Calculated properties

Cd2Mg2S3Se (C2, no. 5) was studied in HSE, where its calculated band gap equals 2.80 eV.